When bis(2,4-dimethylpentadienyl)ruthenium adsorbed on amorphous Ta2O5 surface bearing 4.7 OH groups per nm² (slab cell with a surface area of 1.27 nm²) is calculated with r2SCAN+rVV10 (remark: one patch of a glass that a learned potential made; the slab has a lower form), the shortest distance from the molecule's H to the surface's Ta is 2.53 Å and the net Bader charge of the adsorbed molecule is 0.10 e.